| Compound | Method | Te-C bond distance to the departing ligand in the reactant complex [Å] | Σ(Wiberg-Mayer bond orders) to the leaving ligand | Inverse compliance constant of the breaking bond [N/m] | Q_Bader(L), L = leaving ligand, reactant geometry [e] | De to unrelaxed fragments [kJ mol⁻¹] |
|---|---|---|---|---|---|---|
| gas-phase reaction Te(nPr)2 → Te(nPr) + nPr | PBE0-D3(BJ) | 2.148 | 0.97 | 208 | -0.19 | 278 |
| gas-phase reaction TeMe2 → TeMe + Me | PBE0-D3(BJ) | 2.136 | 1.00 | 223 | -0.21 | 286 |